DFT results

Cs2LiAlCl6 (P-3m1) by PET-OMat-S (machine-learned potential) => volume 29 Å³ per atom